Computed values

r2SCAN meta-GGA gives orthorhombic BaGdCuTe₃ (#63) a maximum atomic magnetic moment μ_max of 7.02 Bohr magnetons, a saturation magnetization of 0.00 T and a magnetic energy difference ΔE = E_other − E_FM (lowest-energy other order) of -1 meV per magnetic atom. r2SCAN meta-GGA gives tetragonal Gd₂O₂Se (#139) a maximum atomic magnetic moment μ_max of 6.84 Bohr magnetons, a saturation magnetization of 0.00 T and a magnetic energy difference ΔE = E_other − E_FM (lowest-energy other order) of -5 meV per magnetic atom. r2SCAN+rVV10 predicts that tetragonal Cs₂VAl₂As₄ (#132) (remark: the magnetic order is undecided) has a maximum atomic magnetic moment μ_max of 1.06 Bohr magnetons, a saturation magnetization of 0.05 T, an absolute value of the spin polarization at E_F of 100 % and a magnetic energy difference ΔE = E_other − E_FM (lowest-energy other order) of 1.5 meV per magnetic atom. r2SCAN meta-GGA predicts that hexagonal MoMnP (#189) has a maximum atomic magnetic moment μ_max of 2.52 Bohr magnetons, a saturation magnetization of 0.00 T, an absolute value of the spin polarization at E_F of 0.0 % and a magnetic energy difference ΔE = E_other − E_FM (lowest-energy other order) of -112 meV per magnetic atom. r2SCAN+U+rVV10 gives triclinic GaV₃O₆ (#1) a maximum atomic magnetic moment μ_max of 1.50 Bohr magnetons, a saturation magnetization of 0.00 T and a magnetic energy difference ΔE = E_other − E_FM (lowest-energy other order) of -9 meV per magnetic atom. r2SCAN+rVV10 gives trigonal YFeI (#164) (remark: the magnetic order is undecided) a maximum atomic magnetic moment μ_max of 1.82 Bohr magnetons, a saturation magnetization of 0.17 T, an absolute value of the spin polarization at E_F of 64 % and a magnetic energy difference ΔE = E_other − E_FM (lowest-energy other order) of 0.0 meV per magnetic atom. r2SCAN+U predicts that tetragonal CaMnF₄ (#140) has a maximum atomic magnetic moment μ_max of 4.28 Bohr magnetons, a saturation magnetization of 0.00 T and a magnetic energy difference ΔE = E_other − E_FM (lowest-energy other order) of -3 meV per magnetic atom. r2SCAN meta-GGA gives orthorhombic RbBaGdH₆ (#44) a maximum atomic magnetic moment μ_max of 6.85 Bohr magnetons, a saturation magnetization of 0.00 T and a magnetic energy difference ΔE = E_other − E_FM (lowest-energy other order) of -1 meV per magnetic atom.